First-principles data

Y<sub>5</sub>Rh<sub>2</sub>Au in #69, indium at the gold position, on 1 of 4 sublattice sites
functional: HISS
density of states within about 0.4 eV of the Fermi level: 0.641 states/eV per atom